Cleavage through a sheet of Nb on Mo sites in the (100) plane of Mo (molybdenum) [Im-3m] (2.52 Nb atoms/nm² (1 per 4 primitive surface cells), charge-neutral supercell, cleaved between atomic layers 1.58 Å apart) was studied in r2SCAN+rVV10 on r2SCAN geometries (remark: the same calculation in r2SCAN missed its lab check; may be of another magnetic state; r2SCAN probably overstates the clean faces' magnetism), where its change in the relaxed work of separation per Nb atom (its segregation energy from the crystal to the new surface, negative if it embrittles) equals -0.12 eV and its relative change in the relaxed work of separation (from the pure crystal's) equals -0.7 %.